{"compound": "NaAgAl2O4", "space_group": "Pc", "method": "hybrid DFT (HSE06)", "magnetization M [μB/atom]": 0.0}
{"compound": "Cs2MgGe", "space_group": "Cmcm", "method": "hybrid DFT (HSE06)", "calculated smallest direct gap [eV]": 0.49, "calculated Eg (with SOC) [eV]": 0.49}
{"compound": "Zr2OsPd2Cd2", "space_group": "I4/mmm", "system": "(001) surface", "method": "DFT (r2SCAN)", "surface energy [J/m2]": 0.8}
{"compound": "NaTa6C6", "space_group": "I4/mmm", "method": "DFT (r2SCAN)", "E_form [eV/atom]": -0.6}
{"compound": "Lu2YC", "space_group": "Immm", "method": "r²SCAN+D4", "remark": "with most of the surface rearranged", "equilibrium crystal shape (ECS) elongation": 1.16, "flatness of the Wulff polyhedron": 1.03, "Wulff area fraction of the main facet family [%]": 45, "⟨γ⟩_Wulff [J/m2]": 1.16, "E_f of a 5 nm nanoparticle [eV/atom]": -0.056, "equilibrium crystal shape (ECS) sphericity Ψ": 0.93}
{"compound": "Cu3Hg2Be2In2AlTe10", "space_group": "C2", "method": "hybrid DFT (HSE06)", "atomic volume [Å³ per atom]": 29}
{"compound": "Sc3CO2", "space_group": "Fddd", "method": "DFT (r2SCAN)", "bulk modulus B [GPa]": 181}
{"compound": "Zr3Ni5Pt4", "space_group": "C2/m", "method": "DFT (r2SCAN)", "atomic volume [Å³ per atom]": 15}
{"compound": "tetragonal diiron boride", "space_group": "I4/mcm", "method": "DFT (r2SCAN)", "density [g/cm^3]": 7.41, "signed distance to the hull of all other phases (positive above) [meV/atom]": -28, "cohesive energy per atom [eV/atom]": 5.42, "DOS at the Fermi level [per eV per atom]": 0.51, "lab value": "density = 7.3 g/cm³ (298 K)"}
{"compound": "Pb2TiOF6", "space_group": "C2/m", "system": "(310) facet", "method": "DFT (r2SCAN)", "surface energy [J/m2]": 0.6}
{"compound": "Sr2PtBON", "space_group": "P4/nmm", "system": "(001) facet", "method": "r²SCAN+rVV10", "vacuum work function [eV]": 1.4}
{"compound": "Ge2Si", "space_group": "Imma", "method": "DFT (r2SCAN)", "atomic volume [Å³ per atom]": 22}
{"compound": "HfZrRu2", "space_group": "Fm-3m", "method": "DFT (r2SCAN)", "G-modulus [GPa]": 99, "Young's modulus E [GPa]": 256}
{"compound": "Cd2O(CO3)", "space_group": "Pnma", "method": "DFT (r2SCAN)", "density [g/cm^3]": 5.52, "signed distance to the hull of all other phases (positive above) [meV/atom]": 70, "cohesive energy per atom [eV/atom]": 4.38}
{"compound": "Na23Nb8O32", "space_group": "P1", "method": "DFT (r2SCAN)", "G-modulus [GPa]": 44, "Young's modulus E [GPa]": 109}
{"compound": "Mn2Ru3Si", "space_group": "Immm", "system": "(011) surface", "method": "DFT (r2SCAN)", "surface energy [J/m2]": 2.9}